formula, symmetry, case, theory, remark, result
MgZnO₂, "Pmc2₁, No. 26", "Ag on the Zn site, atomically ordered alloy", HSE06 hybrid DFT, less sure for a partly filled d or f shell; the host's gap may be too narrow, transition level ε(+/0) measured from the VBM 0.65 eV; transition level ε(+/0) measured down from the CBM 3.22 eV; transition level ε(0/-) measured from the VBM 1.76 eV; transition level ε(0/-) measured down from the CBM 2.11 eV
4H-silicon carbide, "P6₃mc, No. 186", "O on the C site next to Sc on the Si site, hexagonal C site plus cubic (k) Si site, M(q = 0) = 1 μ_B, M(q = -1) = 0 μ_B", HSE06 hybrid DFT, -, transition level ε(0/-) measured from the VBM 2.61 eV; transition level ε(0/-) measured down from the CBM 0.53 eV
monoclinic zirconium dioxide, -, "Ni on the Zr site, total spin moment of 2 μB in the +2 charge state and 1 μB in the +1 charge state, with a metastable structure in the +1 charge state", HISS, the same atoms are lower as another defect; the host itself traps this carrier about as well; this method missed its lab check, transition level ε(2+/+) measured from the VBM 0.91 eV; transition level ε(2+/+) measured down from the CBM 5.22 eV
Mg₃CdTe₄, "P4̄3m, No. 215", "Co in an interstitial position, atomically ordered alloy", HSE06 hybrid DFT, "a lower state may be missing; spin-orbit coupling matters here, and is left out; less sure for a partly filled d or f shell; the host's gap may be too narrow; this method missed its lab check", transition level ε(2+/+) measured from the VBM 0.71 eV; transition level ε(2+/+) measured down from the CBM 2.05 eV; transition level ε(+/-) measured from the VBM 2.52 eV; transition level ε(+/-) measured down from the CBM 0.24 eV